| Crystal | Space group | Method | Density of states within about 0.4 eV of the Fermi energy [states/eV per atom] |
|---|---|---|---|
| NbSiC2 | P3m1 | WC | 0.245 |